{"compound": "W2Mo5Nb", "space_group": "P-4m2, tetragonal", "method": "vdW-DF3-opt1", "remark": "doubtful: it includes the strain energy of another functional's geometry", "alloy formation enthalpy from the Pm-3n parent compounds Nb3W and Mo3W [meV per atom]": -16.03}